Task: estimate the GGA-PBEsol result for a (1 0 0)-oriented surface of Co-Pd-Ni compound Co2PdNi (space group I-4m2) (5.4 Å film).
Answer: mean density of states in a window of roughly ±0.2 eV centred on E_F 1.437 states/eV per atom, spin polarisation of the electronic states near the Fermi level -79.87 % and highest spin moment of any atom 1.978 μ_B